Computed values

With r2SCAN with spin–orbit coupling, we obtain for p-type conduction in Y$_4$Te$_3$Se$_4$ (C2/m) a Seebeck coefficient (1e+18 cm⁻³ doping, 300 K) of 588 uV/K, a Seebeck coefficient (1e+19 cm⁻³ doping, 300 K) of 392 uV/K, a Seebeck coefficient (1e+20 cm⁻³ doping, 300 K) of 211 uV/K and a Seebeck coefficient (1e+21 cm⁻³ doping, 300 K) of 79 uV/K.

With r2SCAN with spin–orbit coupling, we obtain for negative charge carriers (e⁻) in magnesium metaniobate (MgNb$_2$O$_6$) (P4$_2$/mnm) a Seebeck coefficient (1e+18 cm⁻³ doping, 300 K) of -672 uV/K, a Seebeck coefficient (1e+19 cm⁻³ doping, 300 K) of -474 uV/K, a Seebeck coefficient (1e+20 cm⁻³ doping, 300 K) of -276 uV/K and a Seebeck coefficient (1e+21 cm⁻³ doping, 300 K) of -89 uV/K.